First-principles data

Mg4BeGa6Al4Te20 [C2] by r2SCAN -> magnetization M 0.0 Bohr magnetons per atom